Relaxed structures from a DFT study of V on C's site at the coherent twin boundary on (111) in C (Fd-3m)

They can include metastable forms and reference structures, such as a clean host or a free molecule. Learned potentials proposed many of the starting structures, and made any amorphous part.

A guest at one site (C431V, charge +1, net moment 0.2 μB), relaxed in r2SCAN:
432
Lattice="7.5515 -4.3599 0 0 8.7197 0 0 0 37.0507" pbc="T T T"
C 6.281 -2.176 1.479
C 2.521 -0.005 1.484
C 5.033 -0.001 1.494
C 7.549 -0.002 1.494
C 1.257 2.184 1.484
C 3.783 2.184 1.48
C 6.292 2.177 1.494
C 2.516 4.358 1.494
C 5.032 4.359 1.494
C 7.544 4.355 1.483
C 1.257 6.527 1.479
C 3.773 6.537 1.494
C 7.53 -2.897 1.976
C 3.777 -0.73 2.008
C 6.29 -0.727 2.007
C 7.549 1.45 2.007
C 2.534 1.462 1.977
C 5.034 1.452 2.007
C 1.257 3.634 2.008
C 3.775 3.633 2.007
C 6.288 3.63 2.007
C 2.516 5.81 2.007
C 5.03 5.812 2.007
C 1.257 7.969 1.976
C 7.53 -2.898 3.509
C 2.534 1.462 3.512
C 1.256 7.969 3.509
C 3.779 -0.731 3.555
C 6.291 -0.727 3.555
C 5.034 1.451 3.555
C 7.548 1.45 3.554
C 1.257 3.637 3.555
C 3.774 3.633 3.555
C 6.286 3.629 3.554
C 2.517 5.811 3.555
C 5.031 5.811 3.554
C 1.255 0.724 3.81
C 2.524 -1.458 4.068
C 5.038 -1.458 4.075
C 3.782 0.719 4.069
C 6.292 0.725 4.073
C 0 2.914 4.067
C 2.514 2.915 4.069
C 5.028 2.902 4.075
C 7.54 2.901 4.067
C 1.257 5.091 4.075
C 3.774 5.085 4.073
C 6.283 5.079 4.067
C 5.041 -1.459 5.624
C 7.537 -1.414 5.63
V 1.258 0.726 5.609
C 3.82 0.717 5.631
C 6.292 0.725 5.625
C 2.532 2.949 5.631
C 5.026 2.901 5.624
C 7.52 2.871 5.629
C 1.258 5.094 5.624
C 3.774 5.086 5.625
C 6.247 5.076 5.629
C 2.544 7.233 5.63
C 5.066 -0.007 6.144
C 7.54 0.028 6.144
C 6.271 2.153 6.144
C 2.528 4.39 6.144
C 5.001 4.354 6.144
C 3.795 6.515 6.144
C 6.289 -2.18 6.15
C 2.721 -0.117 6.233
C 3.779 2.181 6.151
C 1.26 2.414 6.232
C 7.346 4.241 6.229
C 1.257 6.536 6.15
C 6.291 -2.18 7.694
C 2.548 -0.018 7.726
C 5.043 -0.004 7.697
C 7.55 0.008 7.697
C 1.259 2.215 7.726
C 3.778 2.181 7.694
C 6.286 2.173 7.697
C 7.522 4.342 7.723
C 2.519 4.369 7.697
C 5.025 4.356 7.697
C 1.258 6.537 7.694
C 3.782 6.533 7.697
C 7.544 -2.902 8.216
C 3.797 -0.739 8.243
C 6.297 -0.725 8.215
C 5.035 1.448 8.215
C 2.526 1.457 8.218
C 7.548 1.455 8.215
C 3.772 3.635 8.215
C 6.272 3.621 8.241
C 1.259 3.657 8.242
C 2.521 5.815 8.215
C 5.034 5.808 8.215
C 1.259 7.983 8.216
C 7.549 -2.906 9.782
C 3.786 -0.733 9.794
C 6.296 -0.727 9.783
C 2.52 1.454 9.782
C 5.034 1.45 9.783
C 7.55 1.455 9.783
C 1.259 3.645 9.794
C 3.773 3.633 9.783
C 6.283 3.627 9.793
C 2.519 5.815 9.783
C 5.035 5.81 9.783
C 1.259 7.99 9.782
C 6.293 -2.181 10.299
C 2.519 -0.002 10.299
C 5.038 -0.002 10.304
C 7.55 0.003 10.304
C 1.259 2.182 10.299
C 3.776 2.179 10.299
C 6.29 2.177 10.304
C 2.518 4.363 10.304
C 5.031 4.358 10.304
C 7.549 4.358 10.298
C 1.259 6.539 10.299
C 3.778 6.536 10.304
C 6.293 -2.181 11.838
C 2.517 -0.001 11.837
C 5.036 -0.001 11.841
C 7.55 0.001 11.841
C 1.258 2.179 11.837
C 3.776 2.179 11.838
C 6.292 2.178 11.841
C 2.518 4.361 11.841
C 5.033 4.359 11.841
C 1.258 6.539 11.838
C 3.776 6.537 11.841
C 0 8.719 11.837
C 1.258 0.726 12.35
C 5.035 -1.454 12.352
C 3.776 0.726 12.351
C 6.293 0.726 12.355
C 0 2.906 12.351
C 2.517 2.906 12.351
C 5.034 2.906 12.352
C 1.258 5.086 12.352
C 3.776 5.086 12.355
C 6.293 5.086 12.351
C 0 7.265 12.351
C 2.517 7.265 12.351
C 6.293 -3.634 13.89
C 2.517 -1.454 13.89
C 5.034 -1.454 13.891
C 1.258 0.726 13.89
C 3.775 0.726 13.89
C 6.293 0.726 13.892
C 0 2.906 13.89
C 2.517 2.906 13.89
C 5.034 2.906 13.891
C 1.258 5.086 13.891
C 3.776 5.086 13.892
C 0 7.266 13.89
C 5.034 -2.907 14.404
C 1.258 -0.727 14.403
C 3.776 -0.727 14.403
C 6.293 -0.728 14.404
C 0 1.452 14.403
C 2.517 1.452 14.403
C 5.034 1.452 14.404
C 1.258 3.632 14.403
C 3.775 3.632 14.404
C 6.293 3.632 14.403
C 0 5.813 14.404
C 2.517 5.813 14.404
C 3.775 -0.728 15.942
C 6.293 -0.728 15.942
C 0 1.452 15.942
C 2.517 1.452 15.942
C 5.034 1.452 15.942
C 1.258 3.632 15.942
C 3.775 3.632 15.942
C 6.293 3.632 15.942
C 0 5.812 15.942
C 2.517 5.812 15.942
C 5.034 5.812 15.942
C 1.258 7.992 15.942
C 6.293 -2.181 16.455
C 2.517 -0.001 16.455
C 5.034 -0.001 16.455
C 1.258 2.179 16.455
C 3.775 2.179 16.455
C 6.293 2.179 16.455
C 0 4.359 16.455
C 2.517 4.359 16.455
C 5.034 4.359 16.455
C 1.258 6.539 16.455
C 3.775 6.539 16.455
C 0 8.719 16.455
C 6.292 -2.181 17.994
C 2.517 -0.001 17.994
C 5.034 -0.001 17.994
C 1.258 2.179 17.994
C 3.775 2.179 17.994
C 6.292 2.179 17.994
C -0.001 4.359 17.994
C 2.517 4.359 17.994
C 5.034 4.359 17.994
C 1.258 6.539 17.994
C 3.775 6.539 17.994
C -0.001 8.719 17.994
C 5.034 -1.454 18.506
C 1.258 0.726 18.506
C 3.775 0.726 18.506
C 6.293 0.726 18.506
C 0 2.906 18.506
C 2.517 2.906 18.506
C 5.034 2.906 18.506
C 1.258 5.086 18.506
C 3.775 5.086 18.506
C 6.293 5.086 18.506
C 0 7.266 18.506
C 2.517 7.266 18.506
C 5.034 -1.454 20.045
C 7.551 -1.454 20.045
C 1.258 0.725 20.045
C 3.775 0.725 20.045
C 6.292 0.725 20.045
C 2.516 2.905 20.045
C 5.033 2.905 20.045
C 7.551 2.905 20.045
C 1.258 5.085 20.045
C 3.775 5.085 20.045
C 6.292 5.085 20.045
C 2.516 7.265 20.045
C 3.775 -0.728 20.558
C 6.293 -0.728 20.558
C 0 1.452 20.558
C 2.517 1.452 20.558
C 5.034 1.452 20.558
C 1.258 3.632 20.558
C 3.775 3.632 20.558
C 6.293 3.632 20.558
C 0 5.812 20.558
C 2.517 5.812 20.558
C 5.034 5.812 20.558
C 1.258 7.992 20.558
C 7.55 -2.908 22.097
C 3.775 -0.728 22.097
C 6.292 -0.728 22.097
C 2.516 1.452 22.097
C 5.033 1.452 22.097
C 7.55 1.452 22.097
C 1.258 3.632 22.097
C 3.775 3.632 22.097
C 6.292 3.632 22.097
C 2.516 5.812 22.097
C 5.033 5.812 22.097
C 1.258 7.992 22.097
C 6.293 -2.181 22.61
C 2.517 -0.001 22.61
C 5.034 -0.001 22.61
C 1.258 2.179 22.61
C 3.776 2.179 22.61
C 6.293 2.179 22.61
C 0 4.359 22.61
C 2.517 4.359 22.61
C 5.034 4.359 22.61
C 1.258 6.539 22.61
C 3.776 6.539 22.61
C 0 8.719 22.61
C 6.292 -2.181 24.148
C 2.516 -0.001 24.148
C 5.033 -0.001 24.148
C 7.55 -0.001 24.148
C 1.257 2.179 24.148
C 3.775 2.179 24.148
C 6.292 2.179 24.148
C 2.516 4.359 24.148
C 5.033 4.359 24.148
C 7.55 4.359 24.148
C 1.257 6.538 24.148
C 3.775 6.538 24.148
C 6.293 -3.634 24.661
C 2.517 -1.454 24.661
C 5.034 -1.454 24.661
C 1.258 0.726 24.661
C 3.776 0.726 24.661
C 6.293 0.726 24.661
C 0 2.906 24.661
C 2.517 2.906 24.661
C 5.034 2.906 24.661
C 1.258 5.086 24.661
C 3.776 5.086 24.661
C 0 7.266 24.661
C 5.033 -1.455 26.198
C 7.55 -1.455 26.198
C 1.258 0.725 26.198
C 3.775 0.725 26.198
C 6.292 0.725 26.198
C 2.516 2.905 26.198
C 5.033 2.905 26.198
C 7.55 2.905 26.198
C 1.258 5.085 26.198
C 3.775 5.085 26.198
C 6.292 5.085 26.198
C 2.516 7.265 26.198
C 3.776 -0.727 26.715
C 6.293 -0.727 26.715
C 0 1.453 26.715
C 2.517 1.453 26.715
C 5.034 1.453 26.715
C 1.258 3.632 26.715
C 3.776 3.632 26.715
C 6.293 3.632 26.715
C 0 5.812 26.715
C 2.517 5.812 26.715
C 5.034 5.812 26.715
C 1.258 7.992 26.715
C 3.775 -0.728 28.278
C 6.292 -0.728 28.278
C -0.001 1.452 28.278
C 2.517 1.452 28.278
C 5.034 1.452 28.278
C 1.258 3.632 28.278
C 3.775 3.632 28.278
C 6.292 3.632 28.278
C -0.001 5.812 28.278
C 2.517 5.812 28.278
C 5.034 5.812 28.278
C 1.258 7.992 28.278
C 5.033 -1.455 28.794
C 7.55 -1.455 28.794
C 1.257 0.725 28.794
C 3.775 0.725 28.794
C 6.292 0.725 28.794
C 2.516 2.905 28.794
C 5.033 2.905 28.794
C 7.55 2.905 28.794
C 1.257 5.085 28.794
C 3.775 5.085 28.794
C 6.292 5.085 28.794
C 2.516 7.265 28.794
C 5.033 -1.455 30.332
C 7.55 -1.455 30.332
C 1.258 0.725 30.331
C 3.775 0.725 30.332
C 6.292 0.725 30.332
C 2.516 2.905 30.332
C 5.033 2.905 30.332
C 7.55 2.905 30.332
C 1.258 5.085 30.332
C 3.775 5.085 30.332
C 6.292 5.085 30.332
C 2.516 7.265 30.332
C 6.292 -2.181 30.845
C 2.516 -0.001 30.845
C 5.033 -0.001 30.845
C 7.55 -0.001 30.845
C 1.257 2.178 30.845
C 3.774 2.179 30.845
C 6.292 2.178 30.845
C 2.516 4.358 30.845
C 5.033 4.359 30.845
C 7.55 4.358 30.845
C 1.257 6.538 30.845
C 3.774 6.538 30.845
C 6.291 -2.181 32.384
C 2.516 -0.001 32.383
C 5.033 -0.001 32.383
C 7.55 -0.002 32.383
C 1.257 2.178 32.383
C 3.774 2.179 32.384
C 6.292 2.178 32.383
C 2.516 4.358 32.383
C 5.033 4.359 32.383
C 7.55 4.358 32.383
C 1.257 6.538 32.384
C 3.774 6.538 32.383
C 7.55 -2.908 32.896
C 3.774 -0.728 32.895
C 6.291 -0.728 32.896
C 2.516 1.452 32.896
C 5.033 1.452 32.896
C 7.55 1.451 32.896
C 1.257 3.631 32.895
C 3.774 3.632 32.896
C 6.292 3.632 32.895
C 2.516 5.811 32.896
C 5.033 5.812 32.896
C 1.257 7.992 32.896
C 7.55 -2.908 34.435
C 3.774 -0.728 34.434
C 6.291 -0.728 34.435
C 2.516 1.452 34.435
C 5.033 1.452 34.435
C 7.55 1.451 34.435
C 1.257 3.631 34.434
C 3.775 3.632 34.435
C 6.292 3.632 34.434
C 2.516 5.811 34.435
C 5.032 5.812 34.435
C 1.257 7.991 34.435
C 5.031 -1.454 34.947
C 7.549 -1.454 34.947
C 1.257 0.725 34.948
C 3.775 0.725 34.947
C 6.291 0.725 34.948
C 2.516 2.906 34.947
C 5.034 2.906 34.947
C 7.55 2.904 34.947
C 1.257 5.083 34.947
C 3.774 5.085 34.948
C 6.29 5.085 34.947
C 2.516 7.264 34.947
C 5.03 -1.453 36.485
C 7.548 -1.454 36.486
C 1.257 0.725 36.488
C 3.776 0.726 36.486
C 6.291 0.725 36.489
C 2.517 2.906 36.486
C 5.035 2.906 36.485
C 7.549 2.903 36.486
C 1.257 5.082 36.485
C 3.774 5.085 36.489
C 6.289 5.086 36.486
C 2.516 7.263 36.486
C 6.286 -2.178 36.994
C 2.518 -0.003 36.997
C 5.033 -0.001 37.002
C 7.549 -0.002 37.002
C 1.257 2.181 36.997
C 3.779 2.181 36.995
C 6.292 2.178 37.002
C 2.516 4.358 37.002
C 5.032 4.359 37.002
C 7.547 4.357 36.997
C 1.257 6.532 36.994
C 3.774 6.538 37.002

A guest at one site (C431V, charge +1), relaxed in r2SCAN:
432
Lattice="7.5515 -4.3599 0 0 8.7197 0 0 0 37.0507" pbc="T T T"
C 6.266 -2.18 1.472
C 2.506 -0.017 1.478
C 5.021 -0.007 1.493
C 7.536 -0.007 1.492
C 1.238 2.179 1.478
C 3.767 2.175 1.484
C 6.279 2.171 1.493
C 7.531 4.348 1.475
C 2.505 4.352 1.493
C 5.02 4.352 1.493
C 1.245 6.517 1.472
C 3.762 6.53 1.492
C 7.511 -2.9 1.965
C 3.765 -0.737 2.005
C 6.278 -0.732 2.006
C 2.507 1.447 1.973
C 5.021 1.445 2.008
C 7.538 1.443 2.005
C 1.244 3.629 2.005
C 3.762 3.625 2.008
C 6.277 3.624 2.006
C 2.505 5.803 2.006
C 5.018 5.807 2.005
C 1.244 7.955 1.965
C 7.502 -2.903 3.493
C 2.508 1.448 3.505
C 1.237 7.948 3.493
C 3.77 -0.742 3.554
C 6.282 -0.73 3.555
C 5.026 1.45 3.556
C 7.539 1.447 3.554
C 1.242 3.636 3.554
C 3.769 3.628 3.556
C 6.281 3.627 3.553
C 2.509 5.805 3.555
C 5.023 5.806 3.554
C 1.168 0.675 3.791
C 5.031 -1.462 4.076
C 7.543 -1.449 4.07
C 3.774 0.704 4.066
C 6.284 0.724 4.075
C 2.496 2.916 4.066
C 5.025 2.901 4.076
C 7.54 2.896 4.064
C 1.249 5.088 4.076
C 3.769 5.08 4.075
C 6.278 5.082 4.064
C 2.516 7.257 4.07
V 1.699 0.981 5.441
C 6.312 -3.628 5.618
C 5.042 -1.463 5.627
C 7.514 -1.395 5.638
C 3.818 0.705 5.644
C 6.293 0.748 5.627
C 5.042 2.911 5.624
C 2.519 2.955 5.644
C 1.254 5.098 5.627
C 3.795 5.076 5.627
C 2.549 7.205 5.638
C 0.015 7.281 5.618
C 6.293 -2.174 6.148
C 0.008 0.004 6.14
C 7.533 0.044 6.147
C 6.297 2.191 6.141
C 5.046 4.358 6.141
C 1.264 6.537 6.148
C 3.805 6.501 6.147
C 5.065 -0.008 6.156
C 3.785 2.185 6.165
C 2.526 4.39 6.156
C 2.695 -0.193 6.285
C 1.181 2.431 6.285
C 3.795 -2.187 7.702
C 6.3 -2.174 7.695
C 0.024 0.014 7.683
C 2.558 -0.029 7.749
C 5.053 0.003 7.706
C 1.253 2.23 7.749
C 3.786 2.186 7.702
C 6.304 2.192 7.69
C 0.003 4.381 7.702
C 2.529 4.374 7.706
C 5.051 4.363 7.69
C 1.267 6.543 7.695
C 5.048 -2.907 8.216
C 1.271 -0.728 8.222
C 6.307 -0.719 8.219
C 0.005 1.465 8.222
C 2.532 1.462 8.219
C 5.049 1.46 8.215
C 3.789 3.642 8.215
C 6.308 3.642 8.211
C 0.006 5.826 8.216
C 2.531 5.821 8.219
C 3.812 -0.738 8.256
C 1.267 3.671 8.256
C 5.047 -2.904 9.784
C 1.269 -0.723 9.785
C 3.8 -0.728 9.802
C 6.307 -0.72 9.786
C 0.008 1.46 9.785
C 2.53 1.461 9.786
C 5.047 1.46 9.783
C 3.787 3.641 9.783
C 6.304 3.64 9.779
C 1.269 3.655 9.802
C 0.009 5.823 9.784
C 2.53 5.822 9.786
C 3.79 -2.178 10.308
C 6.304 -2.174 10.302
C 0.011 0.006 10.299
C 2.531 0.004 10.303
C 5.051 0.006 10.307
C 1.269 2.19 10.303
C 3.788 2.187 10.299
C 6.304 2.188 10.299
C 0.009 4.372 10.308
C 2.531 4.371 10.307
C 5.047 4.365 10.299
C 1.269 6.546 10.302
C 3.787 -2.177 11.843
C 6.303 -2.174 11.84
C 0.01 0.006 11.839
C 2.528 0.006 11.84
C 5.047 0.007 11.843
C 1.269 2.186 11.84
C 3.786 2.186 11.839
C 6.303 2.187 11.839
C 0.008 4.368 11.843
C 2.53 4.367 11.843
C 5.045 4.365 11.839
C 1.268 6.546 11.84
C 6.303 -3.628 12.352
C 2.527 -1.448 12.353
C 5.045 -1.448 12.354
C 1.268 0.732 12.352
C 3.786 0.733 12.353
C 6.303 0.734 12.356
C 0.009 2.913 12.353
C 2.527 2.913 12.353
C 5.044 2.912 12.352
C 1.269 5.093 12.354
C 3.787 5.091 12.356
C 0.01 7.272 12.352
C 6.301 -3.629 13.891
C 2.526 -1.448 13.892
C 5.043 -1.448 13.892
C 1.267 0.731 13.891
C 3.784 0.732 13.892
C 6.301 0.732 13.893
C 0.008 2.911 13.892
C 2.526 2.911 13.892
C 5.043 2.911 13.892
C 1.267 5.092 13.892
C 3.785 5.091 13.893
C 0.008 7.271 13.891
C 5.043 -2.902 14.405
C 1.266 -0.722 14.404
C 3.784 -0.722 14.404
C 6.301 -0.722 14.405
C 0.008 1.458 14.404
C 2.525 1.458 14.404
C 5.042 1.458 14.405
C 1.267 3.638 14.404
C 3.784 3.638 14.405
C 6.301 3.638 14.404
C 0.008 5.818 14.405
C 2.525 5.818 14.405
C 5.041 -2.903 15.943
C 1.265 -0.723 15.943
C 3.782 -0.723 15.943
C 6.3 -0.723 15.943
C 0.007 1.457 15.943
C 2.524 1.457 15.943
C 5.041 1.457 15.943
C 1.265 3.637 15.943
C 3.782 3.637 15.943
C 6.299 3.637 15.943
C 0.007 5.817 15.943
C 2.524 5.817 15.943
C 3.782 -2.176 16.456
C 6.299 -2.176 16.456
C 0.006 0.004 16.455
C 2.523 0.004 16.455
C 5.04 0.004 16.455
C 1.265 2.183 16.455
C 3.782 2.183 16.456
C 6.299 2.184 16.456
C 0.006 4.363 16.456
C 2.523 4.363 16.456
C 5.04 4.363 16.456
C 1.265 6.543 16.456
C 3.78 -2.177 17.994
C 6.298 -2.177 17.994
C 0.005 0.003 17.994
C 2.522 0.003 17.994
C 5.039 0.003 17.994
C 1.263 2.183 17.994
C 3.78 2.183 17.994
C 6.297 2.183 17.994
C 0.005 4.363 17.994
C 2.522 4.362 17.994
C 5.039 4.362 17.994
C 1.263 6.543 17.994
C 6.297 -3.631 18.507
C 2.521 -1.451 18.507
C 5.038 -1.451 18.507
C 1.263 0.729 18.507
C 3.78 0.729 18.507
C 6.297 0.729 18.507
C 0.004 2.909 18.507
C 2.521 2.909 18.507
C 5.038 2.909 18.507
C 1.263 5.089 18.507
C 3.78 5.089 18.507
C 0.004 7.269 18.507
C 6.296 -3.632 20.045
C 2.52 -1.452 20.045
C 5.037 -1.452 20.045
C 1.261 0.728 20.045
C 3.778 0.728 20.045
C 6.295 0.728 20.045
C 0.003 2.908 20.045
C 2.52 2.908 20.045
C 5.037 2.908 20.045
C 1.261 5.088 20.045
C 3.778 5.088 20.045
C 0.003 7.268 20.045
C 5.036 -2.905 20.558
C 1.261 -0.725 20.558
C 3.778 -0.725 20.558
C 6.295 -0.725 20.558
C 0.002 1.455 20.558
C 2.519 1.455 20.558
C 5.036 1.455 20.558
C 1.261 3.634 20.558
C 3.778 3.634 20.558
C 6.295 3.634 20.558
C 0.002 5.814 20.558
C 2.519 5.814 20.558
C 5.035 -2.906 22.097
C 1.259 -0.726 22.097
C 3.776 -0.726 22.097
C 6.294 -0.726 22.097
C 0.001 1.454 22.097
C 2.518 1.454 22.097
C 5.035 1.454 22.097
C 1.259 3.634 22.097
C 3.776 3.634 22.097
C 6.294 3.634 22.097
C 0.001 5.814 22.097
C 2.518 5.814 22.097
C 3.776 -2.18 22.609
C 6.293 -2.18 22.609
C 0 0 22.609
C 2.517 0 22.609
C 5.034 0 22.609
C 1.259 2.18 22.609
C 3.776 2.18 22.609
C 6.293 2.18 22.609
C 0 4.36 22.609
C 2.517 4.36 22.609
C 5.034 4.36 22.609
C 1.259 6.54 22.609
C 6.292 -2.181 24.148
C 2.516 -0.001 24.148
C 5.033 -0.001 24.148
C 7.55 -0.001 24.148
C 1.257 2.179 24.148
C 3.774 2.179 24.148
C 6.292 2.179 24.148
C 2.516 4.359 24.148
C 5.033 4.359 24.148
C 7.55 4.359 24.148
C 1.257 6.539 24.148
C 3.774 6.539 24.148
C 5.032 -1.454 24.66
C 7.55 -1.454 24.66
C 1.257 0.726 24.66
C 3.774 0.726 24.66
C 6.291 0.726 24.66
C 2.515 2.906 24.66
C 5.032 2.906 24.66
C 7.55 2.906 24.66
C 1.257 5.085 24.66
C 3.774 5.085 24.66
C 6.291 5.085 24.66
C 2.515 7.265 24.66
C 5.031 -1.455 26.197
C 7.548 -1.455 26.197
C 1.255 0.725 26.197
C 3.772 0.725 26.197
C 6.29 0.725 26.197
C 2.514 2.905 26.197
C 5.031 2.905 26.197
C 7.548 2.905 26.197
C 1.255 5.085 26.197
C 3.772 5.085 26.197
C 6.29 5.085 26.197
C 2.514 7.265 26.197
C 7.548 -2.909 26.713
C 3.772 -0.729 26.713
C 6.289 -0.729 26.713
C 2.513 1.451 26.713
C 5.031 1.451 26.713
C 7.548 1.451 26.713
C 1.255 3.631 26.713
C 3.772 3.631 26.713
C 6.289 3.631 26.713
C 2.513 5.811 26.713
C 5.031 5.811 26.713
C 1.255 7.991 26.713
C 7.546 -2.91 28.276
C 3.77 -0.73 28.276
C 6.287 -0.73 28.276
C 2.512 1.45 28.276
C 5.029 1.45 28.276
C 7.546 1.45 28.276
C 1.253 3.63 28.276
C 3.77 3.63 28.276
C 6.287 3.63 28.276
C 2.512 5.81 28.276
C 5.029 5.81 28.276
C 1.253 7.99 28.276
C 5.028 -1.457 28.792
C 7.545 -1.457 28.792
C 1.253 0.723 28.792
C 3.77 0.723 28.792
C 6.287 0.723 28.792
C 2.511 2.903 28.792
C 5.028 2.903 28.792
C 7.545 2.903 28.792
C 1.253 5.083 28.792
C 3.77 5.083 28.792
C 6.287 5.083 28.792
C 2.511 7.263 28.792
C 5.027 -1.458 30.33
C 7.544 -1.458 30.33
C 1.251 0.722 30.329
C 3.768 0.722 30.33
C 6.285 0.722 30.33
C 2.51 2.902 30.33
C 5.027 2.902 30.33
C 7.544 2.902 30.33
C 1.251 5.082 30.33
C 3.768 5.082 30.33
C 6.285 5.082 30.33
C 2.51 7.262 30.33
C 6.285 -2.184 30.842
C 2.509 -0.005 30.842
C 5.026 -0.004 30.842
C 7.543 -0.005 30.842
C 1.251 2.175 30.842
C 3.768 2.175 30.842
C 6.285 2.175 30.842
C 2.509 4.355 30.842
C 5.026 4.355 30.842
C 7.543 4.355 30.842
C 1.251 6.535 30.842
C 3.768 6.535 30.842
C 6.283 -2.185 32.381
C 2.508 -0.005 32.381
C 5.025 -0.005 32.381
C 7.542 -0.006 32.381
C 1.249 2.174 32.381
C 3.766 2.175 32.381
C 6.283 2.174 32.381
C 2.508 4.354 32.381
C 5.025 4.354 32.381
C 7.542 4.354 32.381
C 1.249 6.534 32.381
C 3.766 6.534 32.381
C 7.541 -2.912 32.893
C 3.765 -0.732 32.893
C 6.283 -0.732 32.893
C 2.507 1.448 32.893
C 5.025 1.448 32.893
C 7.541 1.447 32.893
C 1.249 3.627 32.893
C 3.766 3.628 32.893
C 6.283 3.627 32.893
C 2.507 5.807 32.893
C 5.024 5.808 32.893
C 1.249 7.987 32.893
C 7.54 -2.913 34.432
C 3.764 -0.733 34.431
C 6.281 -0.733 34.432
C 2.506 1.447 34.433
C 5.023 1.447 34.433
C 7.54 1.446 34.432
C 1.247 3.626 34.431
C 3.765 3.627 34.433
C 6.281 3.627 34.432
C 2.506 5.806 34.432
C 5.022 5.807 34.432
C 1.247 7.986 34.432
C 5.021 -1.459 34.943
C 7.539 -1.459 34.944
C 1.247 0.72 34.945
C 3.765 0.72 34.944
C 6.281 0.72 34.946
C 2.506 2.9 34.944
C 5.023 2.9 34.945
C 7.539 2.899 34.944
C 1.247 5.077 34.943
C 3.764 5.08 34.946
C 6.28 5.08 34.944
C 2.506 7.259 34.944
C 5.018 -1.459 36.481
C 7.536 -1.459 36.482
C 1.245 0.719 36.484
C 3.764 0.719 36.484
C 6.28 0.719 36.487
C 2.505 2.9 36.484
C 5.023 2.9 36.485
C 7.538 2.896 36.482
C 1.246 5.075 36.481
C 3.763 5.079 36.487
C 6.277 5.08 36.482
C 2.504 7.256 36.482
C 6.272 -2.183 36.989
C 2.506 -0.01 36.992
C 5.021 -0.007 37
C 7.538 -0.008 36.999
C 1.245 2.175 36.992
C 3.765 2.174 36.995
C 6.279 2.172 37
C 2.505 4.352 37
C 5.02 4.352 37
C 7.535 4.35 36.992
C 1.245 6.523 36.989
C 3.762 6.532 36.999
